DFT results

According to PBEsol ΔSCF on r2SCAN+rVV10 geometries, an Al atom (bonded to 3 C, and to O of the surface) of intact adsorbed AlMe3 on clean monoclinic HfO2(-111) surface (adsorption density 0.76 nm⁻²) (remark: not checked against measurements) has a XPS chemical shift of Al 2p3/2 with respect to Al bound to 3 C in gaseous trimethylaluminium of -1.89 eV.
According to r2SCAN with HSE06 band edges, Br on O's site in HfZrO4 (space group P21) (an ordered alloy, on the 2a site with 2 Zr + 1 Hf + 1 O neighbours at a mean 2.21 Å) (remark: a further charge may be stable; this method missed its lab check) has a highest stable defect charge state of 1 e and a lowest stable charge state of 0.00 e.
According to optB88-vdW//rev-vdW-DF2, the surface dissociation step Hf(NH3)Cl* + * → Hf(NH3)* + Cl* on Hf/N-terminated HfN(100) (remark: the same calculation in rev-vdW-DF2 missed its lab check) has a reaction barrier measured from the adsorbed reactant of 0.61 eV.
According to PBE0-D3(BJ)//ωB97X-D3(BJ), the vapor-phase conversion of HfCl4 to Hf(CH3CH(CH3)O)Cl3 by protonolysis with CH3CH(CH3)OH (byproduct HCl) (remark: the same calculation in ωB97M-V missed its lab check on transition metals' reaction enthalpies) has a H(products) − H(reactants) at 298 K of -7.0 kJ mol⁻¹.
According to DFT (r2SCAN), wurtzite AlN with Zn on 16.7% of the cation sites and Ti on 16.7% of the cation sites ((0001) film at 0% biaxial strain, one quasi-random Al32Zn8Ti8N48 cell, uniform polarization reversal through the layered hexagonal structure) (remark: not checked against measurements) has an activation barrier for ferroelectric switching of 334.9 meV per formula unit, an energy difference between the reversed and initial states at fixed dopant positions of -2.2 meV per formula unit and a spontaneous polarisation along c, taken as half the switched charge of 128.6 μC/cm².
At the hybrid DFT (HSE06) level, Ga on Ge's site in rutile GeO2 (space group P42/mnm) (charge 0, spin 1/2, about Cs symmetry, nucleus: Ge with 6 O at 1.83 to 1.97 Å, 1.97 Å from the atom with the most spin) (remark: the isotropic part lacks core polarization) shows a ⁷³Ge isotropic HF parameter a of 6.97 MHz and a uniaxial part (A∥ − A_iso)/2 of the Ge-73 hyperfine tensor of 0.26 MHz.
At the HISS level, a vacancy of In next to interstitial H in InGaZnO4 (space group P2/m) (with its cations ordered, on the In site with 6 O neighbours at a mean 2.19 Å, net spin 1 μB at charge -1 and 0 μB at charge -2) shows a ΔQ (-1/-2) of 3.15 amu^½ Å and a largest single-atom relaxation between charge states -1 and -2 of 0.21 Å.
According to PBEsol ΔSCF on r2SCAN+rVV10 geometries, an Al atom (bonded to 2 C and Cl, and to O of the surface) of intact adsorbed [AlMe2Cl]2 on α-cristobalite SiO2(101) with 4.9 single silanols per nm² (coverage 0.61 per nm²) (remark: its lab check passed, but had no case like this; partly dissociated, with a bond stretched by over 18%; its calibration, in a metal, may not carry over) has an Al 2p3/2 binding energy (referenced to the vacuum level of the adsorbate-free surface, calibrated to one measured line) of 79.32 eV.
According to r2SCAN ΔSCF on r2SCAN+rVV10 geometries, a C atom (in a molecule with no bond to the surface; bonded to H and 2 N; C-N 1.33 to 1.35 Å) of intact adsorbed 1,2,4-triazole on hydroxylated α-Al2O3(0001) (15.3 bridging OH/nm²) (adsorption density 0.73 nm⁻²) has a C 1s binding energy (referenced to the vacuum level of the adsorbate-free surface, calibrated to one measured line) of 290.84 eV.
At the r2SCAN+rVV10 level, the band of the C-O stretch of CO bonded to W (the higher in wavenumber of 2 such; one mode per cell) at the reacting site after the step W(CO)5* → W(CO)4* + CO* (earlier: W(CO)6 dissociates at its bond to CO) on bare (0001)-oriented Ru (1.0 nm² surface cell) (remark: not checked against measurements; the product may have lower forms) shows an out-of-plane IR intensity per cell of 660 km/mol.
According to DFT (r2SCAN), S-doped AlP (F-43m, 7.6×10²⁰ cm⁻³, 3.12% of P sites substituted) (periodically repeated neutral dopants, lattice constants fixed at the undoped r2SCAN values, no SOC) (remark: not checked against measurements) has an EF − EC (rigid-band approximation, undoped host at the same electron concentration) of 0.352 eV and a Fermi-level DOS of the undoped crystal in the rigid-band approximation (RBA) at the same electron density n of 3.8e+21 per eV per cm³.
At the DD-PBE0 on HSE06 geometries level, a defect pair of O replacing As and Si replacing Ga in zinc-blende gallium arsenide (charge -1, spin 1/2, about Cs symmetry, nucleus: O with 1 Si at 1.60 Å and 1 Ga at 1.95 Å, part of the defect, 2.95 Å from the atom with the most spin) (remark: this charge is never the stable one) shows a ¹⁷O CQ of -6.07 MHz and a ∫(ρ↑ − ρ↓) dV over the atom's Voronoi cell of 0.026 electrons.
According to r2SCAN-D4/SMD//B3LYP-D4, the aqueous reaction between the OH⁻ anion and Si(OH)3-F that breaks the Si–F bond (4 added explicit waters, c(etchant) = 1 mol/L, along the associative path) (remark: this method missed its lab check; the change with temperature is unreliable) has a log10 of the Eyring rate constant per bond (s⁻¹) at 80 °C and 1 M etchant of 6.2.
At the DFT (r2SCAN) level, In on Zn's site next to a vacancy of Zn in wurtzite ZnO (space group P63mc) (net spin 2 μB at charge +1 and 1 μB at charge 0) (remark: one charge would lose its carrier to a band; depends on the cell's size; such values missed their lab check) shows a structural relaxation energy of the q = +1 state from the atomic positions of the q = 0 state of 0.23 eV, a Huang–Rhys factor for lattice relaxation after the charge-state change 0 → +1, evaluated in charge state +1 of 4.8, an effective vibrational energy ħΩ of the charge +1 state along the +1/0 configuration coordinate of 11 meV, a structural relaxation energy of the q = 0 state from the atomic positions of the q = +1 state of 0.23 eV, a Huang–Rhys factor for lattice relaxation after the charge-state change +1 → 0, evaluated in charge state 0 of 5.0 and an effective vibrational energy ħΩ of the charge 0 state along the +1/0 configuration coordinate of 12 meV.
At the HSE06 ΔSCF on r2SCAN+rVV10 geometries level, a C atom (in C2H5; bonded to 2 H and C, and to O of the surface) of reacted GaEt3 (split into C4H10Ga (on O) and C2H5CuO (with CuO from the slab, with no bond to the surface)) on bare Cu2O(111) surface (adsorption density 0.81 nm⁻²) (remark: not checked against measurements; another termination may be more stable; the surface is metastable, as it has a lower form; includes a rearrangement of the slab; other products may be lower) shows a ΔBE(C 1s) relative to C bonded to 2 H, C and Ga in gaseous GaEt3 of 1.49 eV.
At the optB86b-vdW on r2SCAN geometries level, Pt replacing N in Ta4N5 (space group I4/m, #87) (most stable of the symmetry-inequivalent sites) (remark: not checked against measurements) shows a solution energy of Pt relative to bulk Pt and N2 of 3.87 eV.